Simulation summary

| Compound | Space group | Case | Method | Remark | Ionization energy [eV] |
|---|---|---|---|---|---|
| CaRh2O4 | Pnma | (100) surface | DFT (r2SCAN) | - | 2.35 |
| tetragonal barium tin oxide Ba5Sn4O13(001) surface | I4/mmm | - | DFT (r2SCAN) | - | 3.94 |
| ZnInAsTe | Cc | (010) surface | r2SCAN+rVV10 | - | 5.23 |
| monoclinic YZr2O5Cl(100) surface | P21/c | - | r2SCAN+rVV10 | - | 6.81 |
| RbDyS2 | R-3m | (10-14) surface | r2SCAN+rVV10 | 4f levels left out | 4.80 |
| YInAl2O6 | Pmn21 | (010) surface | DFT (r2SCAN) | - | 6.98 |
| orthorhombic cesium zinc telluride Cs2ZnTe2(010) surface | Ibam | - | r2SCAN+rVV10 | - | 3.51 |
| tetragonal Y3SiN4F(101) surface | I4/mcm | - | DFT (r2SCAN) | - | 4.65 |
| monoclinic cadmium ruthenium chloride Cd2RuCl6(001) surface | C2/m | - | r2SCAN+rVV10 | - | 5.68 |
| tetragonal potassium silver vanadium sulfide KAg2VS4(100) surface | I-42m | - | DFT (r2SCAN) | - | 5.28 |
| monoclinic tin niobium oxide Sn2Nb2O7(100) surface | C2/c | - | r2SCAN+rVV10 | - | 5.50 |
| orthorhombic Ag2HgGeTe4(110) surface | Pmn21 | - | r2SCAN+rVV10 | - | 4.96 |
| orthorhombic barium beryllium oxide BaBeO2(110) surface | Cmcm | - | DFT (r2SCAN) | - | 3.83 |
| monoclinic ZnSnSiO5(20-1) surface | P21/m | - | DFT (r2SCAN) | - | 8.13 |
| Sb(N3)3 | P-1 | (010) surface | r2SCAN+rVV10 | - | 7.06 |
| Ac2O3 | P-3m1 | (01-11) surface | DFT (r2SCAN) | - | 4.63 |
| cubic cesium potassium gadolinium hydride Cs2KGdH6(110) surface | Fm-3m | - | DFT (r2SCAN) | - | 4.61 |
| monoclinic Na2ZnGeO4(010) surface | Pc | - | DFT (r2SCAN) | - | 5.66 |
| cubic dysprosium protactinium oxide DyPaO4(110) surface | Fd-3m | - | DFT (r2SCAN) | 4f levels left out | 5.29 |
| Bi3Sc3Mo2Se10S3 | P312 | (0001) surface | r2SCAN+rVV10 | - | 6.75 |
| monoclinic Sr5O2(AsO4)2(100) surface | P21 | - | DFT (r2SCAN) | - | 3.38 |
| rhombohedral Li2MoO4 (lithium orthomolybdate) | R-3 | (21-31) slab | DFT (r2SCAN) | - | 7.26 |
| orthorhombic Na2O (sodium monoxide) | Pnma | (001) slab | DFT (r2SCAN) | - | 2.95 |
| tetragonal LiInSe2 (lithium selenoindate) | P-4m2 | (001) slab | r2SCAN+rVV10 | - | 4.95 |
| orthorhombic RaB2O4(001) surface | Pbcn | - | r2SCAN+rVV10 | - | 5.49 |
| half-Heusler LiMgAs(110) surface | - | - | DFT (r2SCAN) | - | 4.74 |
| tetragonal barium hafnium oxide Ba2HfO4(001) surface | I4/mmm | - | DFT (r2SCAN) | - | 3.82 |
| ScVCo2Bi2 | I-42d | (102) surface, no spin | DFT (r2SCAN) | - | 4.18 |
| BeGa2Se4 | I-42m | (103) surface | r2SCAN+rVV10 | - | 6.42 |
| trigonal barium indium telluride Ba3In2Te4(0001) surface | P-3m1 | - | r2SCAN+rVV10 | - | 4.87 |
| orthorhombic BaTa2O6 (barium metatantalate) | Pbam | (100) slab | DFT (r2SCAN) | - | 6.08 |
| rhombohedral cesium strontium oxide Cs2SrO2(0001) surface | R-3m | - | DFT (r2SCAN) | - | 1.91 |